Li1 Mn2 S4 in Fd$\bar{3}$m, No. 227, uniaxial strain ε = -0.75% along [110]; DFT-PBE; net magnetic moment 0.72 μB/atom